Calculated properties

crystal & case & method & remark & mean effective coordination number of Sc & mean bond length of Sc [Å] & mean Bader charge of Sc [e] & shortest distance from Sc to Sc [Å] & shortest distance from Sc to O vacancy [Å] & mean change in the bond vectors far from the dopants [Å] \\
\hline
freestanding (001)-oriented monoclinic HfO2 (P21/c) thin film with a thickness of 6 cation layers & 2×1 cell, bare, doped with 2 Sc for Hf and 1 O vacancy per 53 Å² cell, dopants in the outermost cation layer & r2SCAN+rVV10 & not checked against measurements & 4.1 & 1.999 & 2.04 & 3.79 & 2.39 & 0.01 \\